DFT results

crystal	space group	theory	computed band gap E$_g$ [eV]
Pt$_3$Se$_4$ (platinum selenide)	R-3m, no. 166	HSE06	0.00
BaMg$_2$O$_3$ (barium magnesium oxide)	P-3m1, no. 164	r²SCAN	1.91